DFT results

r²SCAN run on amorphous ZrO2–crystalline Ru3Pt interface (remark: a learned potential made the glass) finished: metal work function after separation from the dielectric = 5.202 eV, unrelaxed W_sep = 1.494 J/m2
HSE06 with spin–orbit coupling run on AlAs0.625Sb0.375/In0.875Al0.125As0.75P0.25 on InP(001) finished: CBM of In0.875Al0.125As0.75P0.25 relative to AlAs0.625Sb0.375 = -0.703 eV, VBM of AlAs0.625Sb0.375 relative to In0.875Al0.125As0.75P0.25 = 0.018 eV, calculated E_g(AlAs0.625Sb0.375) = 1.523 eV, calculated E_g(In0.875Al0.125As0.75P0.25) = 0.838 eV